First-principles data

With DFT-PBEsol, we obtain for the (110) surface of Mg2Nb2Ag5In (space group P4mm) a work function of 4.34 eV.